Formula	Space group	Case	Method	Result
orthorhombic GePBr	Pnma, #62	-	DFT-r2SCAN	volumetric mass density 3.82 g/cc; cohesive energy 3.15 eV per atom
cubic Ce₈ON₇	Fm-3m, #225	NM calculation	DFT-r2SCAN	volumetric mass density 8.07 g/cc; cohesive energy 6.13 eV per atom; D(EF) 1.073 per eV per atom